bare InP(111)A-(2×2), reaction GaCl3(g) → GaCl2* + Cl* (dissociative adsorption; GaCl2 goes to the P atom and Cl to the In atom) at two bonded surface atoms (bare In and bare P), 1.80 nm² cell
functional: r2SCAN+rVV10
remark: not checked against measurements; other bonds change too
ΔE_rxn from the separated reactants to the product: -2.89 eV

Na-doped CdTe (F-43m, 4.5×10²⁰ cm⁻³, 3.12% of Cd sites substituted), periodic array of neutral dopants, at the undoped r2SCAN+rVV10 lattice, no spin-orbit coupling
functional: TASK on r2SCAN geometries
remark: not checked against measurements
Fermi level position below the valence band maximum of the undoped host at the same hole concentration with a jellium background: 0.127 eV

adsorbate-free Si(001)-(2x1), band of the antisymmetric Ge-Si stretch of Si bonded to two Cl and two Ge (mixed with the skeletal bend at Si bonded to two Cl and two Ge; one mode per cell) at the reacting site after the step SiCl2(g) → SiCl2* (at neighbouring atoms of two dimers in one row (bare Ge and bare Ge)), 2.4 nm² cell
functional: PBEsol
remark: the product may have lower forms
mean bond distance of the stretching bonds: 2.465 Å

the aqueous cleavage of the Si-H bond of Si-H on the dimer of a nine-atom cage cut from Si(100) and capped with H (a cluster model of silicon) by HF2⁻ with NH4⁺, 3 further explicit waters, etchant at 1 mol/L, its parts already together, associative path
functional: ωB97M-V/SMD//B3LYP-D4
remark: this method missed its lab check
overall free-energy barrier ΔG‡ (25 °C, largest climb from the reactants or any earlier minimum): 117.6 kJ mol⁻¹
log10 of the reaction rate per bond in 1/s from the Eyring equation at 25 °C with the preassociated etchant complex at 1 M: -7.8

amorphous Ga-Zn oxide (Ga:Zn = 5:1), O atom (bonded to 2 Ga and 1 Zn; 3.39 Å from the defect) at an O vacancy (charge 0; the missing O was bonded to 1 Ga and 2 Zn; nearest metals Ga at 1.5 Å, Zn at 1.6 Å, Zn at 2.5 Å, Ga at 3.2 Å and Ga at 3.5 Å)
functional: r2SCAN
remark: such values missed their lab check; a learned potential made the glass
NQCC C_Q for ¹⁷O: 5.78 MHz
EFG asymmetry parameter η: 0.59

short-circuited TiN(111)/Pca2_1-Hf0.5Zr0.5O2(001)/TiN(111) heterostructure with each electrode terminated by its Ti plane, 8 cation planes thick, ordered alloy, rock-salt TiN strained to fit the film, single domain, polarization counted from cubic fluorite, with Ga in place of all the outermost cations and 1/2 O removed for each outermost cation at its top interface, polarized toward the top interface
functional: HSE06 band edges on the r2SCAN+rVV10 line-up
remark: this method missed its lab check; an interface reacted
Φ_n (P pointing away from the interface): 1.43 eV
n-type SBH (polarization into the interface): 2.02 eV
hole SBH at the interface on the tail side of the polarization vector: 4.35 eV
hole Schottky barrier height with polarization pointing toward the interface: 3.75 eV

CdTe, vacancy–In complex (V_Te–In_Cd), charge +1
functional: r2SCAN
mean Bader charge per atom for 3 Te atoms lying 3.8 Å from the defect center: -0.62 e
mean Bader charge per atom for 3 Cd atoms lying 3.9 Å from the defect center: 0.56 e
mean Bader charge per atom for 6 Te atoms lying 4.8 Å from the defect center: -0.58 e
mean Bader charge per atom for 3 Te atoms lying 5.5 Å from the defect center: -0.59 e

reaction Si3H8* → SiH3SiH2* + SiH3* on Co/Si-terminated CoSi(100) precovered with 8.5 Cl per nm², 1.17 nm² cell
functional: RPBE//rev-vdW-DF2
remark: the surface itself rearranges; it may split as it lands; no saddle, and the path may rise further; the reactant is unbound in this method, so this means little; the top lies below the separated reactants or products
forward barrier on the proposed reaction coordinate, measured from the adsorbed reactant: 2.81 eV

amorphous InGaZnO4, reaction Zn-O + H2 → Zn-H + H-O of one molecule with one Zn-O bond, at one 2.06 Å bond picked as typical, with the attacked Zn bonded to 5 O, and the leaving O to 2 Zn and 2 In at angles of 84°, 115° and 138° to the bond
functional: r2SCAN on r2SCAN+rVV10 geometries
remark: the same calculation in r2SCAN+rVV10 missed its lab check on reaction energies; a learned potential made the glass; other bonds change too; the search is unsure in glasses with a metal; reducing the cations instead may be far more favourable
energy of reaction from the separated gas molecule and glass, negative when energetically favored: 1.22 eV

gaseous IrF2(OH), name: difluoro(hydroxo)iridium
functional: G0W0@ωB97X-D3(BJ)//ωB97X-D3(BJ)
remark: not checked against measurements
ionisation energy of occupied level 13, counted from the highest, degenerate levels grouped: 16.0 eV
ionisation energy of occupied level 14, counted from the highest, degenerate levels grouped: 16.5 eV
ionisation energy of occupied level 15, counted from the highest, degenerate levels grouped: 17.1 eV
ionisation energy of occupied level 16, counted from the highest, degenerate levels grouped: 17.6 eV
ionisation energy of occupied level 17, counted from the highest, degenerate levels grouped: 17.9 eV
ionisation energy of occupied level 18, counted from the highest, degenerate levels grouped: 18.2 eV

gas-phase dissociation Sb(NMe2)3⁺ → Sb(NMe2)2 + NMe2⁺ (rearranged)
functional: ωB97M-V//ωB97X-D3(BJ)
remark: not checked against measurements
dissociation energy D_0: 0.97 eV

clean (100) facet of ZrN, ordered monolayer of the thiol C12H26S (R-SH → RS* + ½ H2, R = dodecyl), 4.77 molecules per nm², 1 per cell
functional: rev-vdW-DF2
remark: this kind of calculation missed its lab check
film thickness from the topmost atom of the uncoated substrate to the topmost atom of the monolayer, ignoring hydrogen: 15.7 Å

aminated monoclinic HfO2(001) slab with 3.8 NH2 and 3.8 OH per nm², both in bridge sites, F atom (in C4F5; bonded to C; F-C 1.36 Å) of reacted hexafluorobutadiene (split into C4F5 (on O) and F (on Hf)), coverage 0.95 per nm²
functional: PBEsol ΔSCF on r2SCAN+rVV10 geometries
remark: not checked against measurements; the surface is metastable, as it has a lower form; other products may be lower; less sure, as electrons probably drifted into a level that the hole pulls down
F 1s core-electron binding-energy shift relative to molecular C4F6 in the gas phase, F bound to C at 1.35 Å: -2.07 eV

surface reaction Rh(CH2CHCH2)(CO)2(ads) + O(ads) → Rh(CO)2(ads) + CH2CHCH2O(ads) on Rh(111) bearing 7.9 preadsorbed O per nm², 1.01 nm² cell
functional: harmonic transition-state theory on r2SCAN+rVV10//rev-vdW-DF2
remark: the same calculation in rev-vdW-DF2 missed its lab check on clean surfaces' barriers; the layer rearranges into a higher form than its reference, and a lower one may exist; the barrier may be too high, as the path starts above the reactants' lowest state; the search may have missed a lower arrangement of the layer; the barrier may be too low, as DFT didn't follow the whole path; DFT didn't follow the whole path; the slab's lower magnetic state isn't used; may be too fast, as any rise to the separated fragments isn't counted
log10 of the forward reaction rate per site in s⁻¹ at unit coverages and 200 °C: -13.8
log10 of the forward reaction rate per site in s⁻¹ at unit coverages and 300 °C: -8.9
log10 of the forward reaction rate per site in s⁻¹ at unit coverages and 400 °C: -5.4

fluorinated MgO(111), with 13.1 F per nm², reaction Mg* + F* + CH4(g) → Mg(CH3)* + HF(g) at a top Mg atom (originally bonded to 3 O and 3 F), 1.22 nm² cell
functional: HSE06-D3(BJ)//r2SCAN+rVV10
remark: not checked against measurements
ΔE of ligand uptake: 2.95 eV

cubic La2O3, interstitial K (K_i), in the growth that favours it most, with chemical potentials relative to the elements of 0 eV for K
functional: r2SCAN with HSE06 band edges
remark: a lower state may be missing; not checked against measurements
charge-state +1 formation energy (E_F at the VB maximum): -1.33 eV
formation energy (E_F = E_g/2): 1.13 eV

clean (0001) facet of α-phase Al2O3, ordered monolayer of the thiol C12H23F3S (R-SH → RS* + H*, R = 12,12,12-trifluorododecyl, H* on a surface anion)
functional: rev-vdW-DF2
remark: not checked against measurements; a small difference, which magnifies errors; at one density or more, protons moved, so the layer isn't quite the equation's product; at one density or more, includes a rearrangement of the surface; at one density or more, a surface atom has sunk, which raises the work function, and another form may be as low
incremental reaction energy per added molecule (3.41 → 3.83 nm⁻², negative if exothermic): -2.8 eV

AlN, Zr–Si complex (Zr_Al–Si_Al), charge +1, spin 1/2, about C1 symmetry, nucleus: Zr with 5 N at 2.03 to 2.73 Å, part of the defect and with the most spin
functional: PBEsol on HSE06 geometries
remark: not checked against measurements
e²qQ/h (⁹¹Zr): -20.9 MHz

pristine Pd(111), Cl atom (in Cl3Si; bonded to Si, and to Pd of the surface) of reacted Si2Cl6 (split into Cl3Si (on Pd), 2 × Cl (on Pd) and ClSi (on Pd)), coverage 0.95 per nm²
functional: PBEsol ΔSCF on r2SCAN+rVV10 geometries
remark: not checked against measurements; other products may be lower
ΔBE(Cl 2p3/2) vs. Cl bonded to Si in Si2Cl6(g) (adsorbate-free surface work function Φ added): -2.79 eV

amorphous SiO2 with 1.4 free OH groups per square nanometre, reaction Si(acac)3* + Hacac(g) → Si(acac)4* + H* (on O) at a top Si atom (originally bonded to 4 O), 1.45 nm² cell
functional: r2SCAN+rVV10
remark: not checked against measurements; a state may be metastable; another Si also takes a fifth neighbour, which the equation doesn't show; crowded by its periodic images; one patch of a glass that a learned potential made; the site is in a strained three-membered ring; the surface is metastable, as it has a lower form
ΔE of ligand uptake: -0.75 eV

amorphous In-Ga-Zn oxide (In:Ga:Zn = 3:1:1), Zn atom (bonded to 4 O at 1.88 to 2.01 Å), defect-free, quenched sample 6
functional: LAK on r2SCAN geometries
remark: such values missed their lab check; a learned potential made the glass
C_Q(⁶⁷Zn): 20.5 MHz

HfZrO4 [P-1, #2], Zr-site Co (Co_Zr), an ordered alloy, with the pure elements as reservoirs
functional: rev-vdW-DF2 with HSE06 band edges
remark: not checked against measurements
formation energy (E_F = E_g/2): 8.89 eV
favoured charge state with the Fermi energy at the middle of the band gap: -2 e

S/TiN(100) with 8.4 S atoms nm⁻² adsorbed on the originally clean surface, 0.71 nm² cell
functional: r2SCAN+rVV10
remark: a rebuilt layer, which a real surface needn't reach; from a provisional projection; the slab may be too thin
mean ICOHP in the starting surface of the titanium–nitrogen back bonds that remain intact, surface Ti subsequently bonded to 1 added S: -3.52 eV
bond-averaged ICOHP for intact back bonds from surface Ti with 1 added S to neighboring N, after modification: -3.38 eV

4H-SiC [P63mc], Mg on Si's site next to vanadium (V, which isn't a vacancy) on Si's site, 4H polytype, charge -1, on the Si site with 4 C at 1.88 to 1.89 Å and the Si site with 4 C at 1.89 to 1.90 Å
functional: r2SCAN
mean Bader charge per atom for 2 Si atoms lying 3.5 Å from the defect center: 2.75 e
mean Bader charge per atom for 5 Si atoms lying 4.1 Å from the defect center: 2.74 e
Bader charge of one Si atom 4.4 Å from the defect center: 2.73 e

Si on Ga's site near the interface of SiO2 on the polar faces of GaN, 3.3 Å into the GaN from interface 1, the Ga face, (0001), of GaN against SiO2
functional: HSE06
remark: one site in one model; this method missed its lab check
trap energy E_T − E_V for the +1/0 transition, with respect to the GaN valence band: 2.94 eV

bare Ir(111), ordered monolayer of the amine C10H6F17N (R-NH2 → RNH2*, R = 1H,1H,2H,2H-perfluorodecyl), 3.14 molecules per nm², 2 per cell
functional: rev-vdW-DF2
remark: not checked against measurements
surface work function prior to functionalisation: 5.79 eV

interstitial H in amorphous In-Sn-Zn oxide (In:Sn:Zn = 3:1:2)
functional: HSE06
remark: a learned potential made the glass; not checked against measurements; some of its traps are shallow in r2SCAN, and may ionise in a larger cell
standard deviation across sites of the energy of a hydroxyl next to two trapped electrons relative to the hydride in charge state -1: 0.38 eV

gas-phase dissociative ionization e⁻ + NbCl5(SMe2) → NbCl5 + Me2S⁺ + 2 e⁻
functional: B2GP-PLYP-D3(BJ)//ωB97X-D3(BJ)
remark: not checked against measurements
thermodynamic energy threshold E_thr at 0 K: 9.51 eV

O interface diffusion at the Cu(111) ∥ α-Al2O3(0001) CSL interface (Al-terminated), matched at 13:4 surface cells, rotated by 13.9°, Al2O3 strained by -4.2% and -4.2%
functional: RPBE
remark: the same calculation in r2SCAN missed its lab check; an idealized interface; the cell's two interfaces act on each other across the thin layer
interstitial O E_m ∥ [-101]: 1.91 eV
interstitial O E_m ∥ [1-21]: 1.91 eV

second transition state in the aqueous cleavage of the B-O bond of B(OH)2-OSi(OH)3 (a cluster model of borosilicate glass) by HF, 6 further explicit waters, etchant at 1 mol/L, associative path; at this point: H transfer
functional: ωB97M-V/SMD//B3LYP-D4
Wiberg index of the scissile B–O bond to the leaving group: 0.61
IAO net charge q(B) of the central atom: 0.95 e
intrinsic atomic orbital (IAO) charge of the departing oxygen: -0.84 e

Os [P6_3/mmc, #194], La substitutional (La_Os)
functional: optB86b-vdW on r2SCAN geometries
remark: not checked against measurements; may not be converged with the cell's size
La defect formation energy (reference: elemental bulk La): 4.29 eV

reaction Ru(hfac)2(CO)2* + O* → Ru(hfac)2(CO)* + CO2* on Ru(0001) precovered with 5.0 O per nm², 1.59 nm² cell, hfac: hexafluoroacetylacetonate
functional: optB88-vdW//rev-vdW-DF2
remark: the same calculation in rev-vdW-DF2 missed its lab check on clean surfaces' barriers; the barrier may be too high, as the path starts above the reactants' lowest state; a lower path, on which other bonds change too, may exist
E_act vs. separately adsorbed reactants: 1.90 eV